Simulation summary

When the (100) surface plane of Ga3NP2 (I-4m2) (3.6 Å slab) is calculated with HSE06, the electron affinity is 3.56 eV.
When a sheet of ThNI is calculated with PBEsol, the electron affinity is 3.28 eV.
When the (100) surface plane of orthorhombic LiInS2 (3.4 Å slab) is calculated with HSE06, the electron affinity is 3.29 eV.
We ran sX-LDA on the (10-10) surface plane of ordered Sc0.5Ga0.5N (R-3m) (5.4 Å slab) and found that its electron affinity is 2.58 eV.